gaseous Nb(CF3)Cl4⁻ (doublet, anion of: tetrachloro(trifluoromethyl)niobium) was studied in ωB97X-D3(BJ), where its ZPE correction equals 0.480 eV.